Mn4AuC2As (P-6m2) by r2SCAN => d ln M/d ln V 1.10, bulk modulus −V(∂P/∂V) 165 GPa
La2Fe2O7 (Fd-3m) by r2SCAN+U => d ln M/d ln V 0.31, bulk modulus −V(∂P/∂V) 165 GPa